DFT results

Hf2 Ti1 Zr4 (#12)
functional: r²SCAN
energy of formation: 0.09 eV per atom

F6 Fe1 V1 (#148)
functional: r2SCAN+U
energy of formation: -2.91 eV per atom

NaIn2TiI6 (P1)
functional: r2SCAN+U+rVV10
energy of formation: -0.82 eV per atom

Ca1 O6 Ru1 Sr2 (#225)
functional: r²SCAN
energy of formation: -2.36 eV per atom

V3Pd13 (Amm2)
functional: r²SCAN
energy of formation: -0.22 eV per atom

Ge3 Ta5 (#193)
functional: r²SCAN
energy of formation: -0.32 eV per atom

half-Heusler HoPdBi
functional: r²SCAN
energy of formation: -1.06 eV per atom

Rb2CaF4 (I4/mmm)
functional: r²SCAN
energy of formation: -3.47 eV per atom

B4 Mg1 Ti1 (#191)
functional: r²SCAN
energy of formation: -0.62 eV per atom

Mn2NbAl (Fm-3m)
functional: r²SCAN
energy of formation: -0.23 eV per atom

La2Ir4Sn3Ge (P-4m2)
functional: r²SCAN
energy of formation: -0.69 eV per atom

F6 Rb2 Sn1 (#164)
functional: r²SCAN
energy of formation: -3.00 eV per atom

Br4 In1 Rb1 Tl2 (#10)
functional: r2SCAN+rVV10
energy of formation: -1.12 eV per atom

Fe1 Ni1 Y1 (#74)
functional: r²SCAN
energy of formation: -0.15 eV per atom

Mg1 Sb2 Te4 (#166)
functional: r2SCAN+rVV10
energy of formation: -0.37 eV per atom

Ti2BiAs (P63/mmc)
functional: r²SCAN
energy of formation: -0.68 eV per atom

Cs1 Li1 S3 U1 (#63)
functional: r2SCAN+rVV10
energy of formation: -1.75 eV per atom

Fe6 Mn1 Ti5 (#71)
functional: r²SCAN
energy of formation: -0.14 eV per atom

Se2 Si1 (#36)
functional: r2SCAN+rVV10
energy of formation: -0.45 eV per atom
experimental value: Se2 Si1 (phase not stated): formation enthalpy -177.6 kJ/mol (single crystal, 298.15 K, fluorine combustion calorimetry)

η-Mo₄Ni₂C
functional: r²SCAN
energy of formation: -0.10 eV per atom

Ag2 Ca2 F7 Rb1 (#12)
functional: r²SCAN
energy of formation: -2.93 eV per atom

Ce1 In4 Na1 Pd2 (#38)
functional: r²SCAN
energy of formation: -0.59 eV per atom

Ca2Pt7ZnP3 (I-4m2)
functional: r²SCAN
energy of formation: -0.93 eV per atom

C₂H₂₀GaNO₁₄S₂ (#4)
functional: r2SCAN+rVV10
energy of formation: -1.03 eV per atom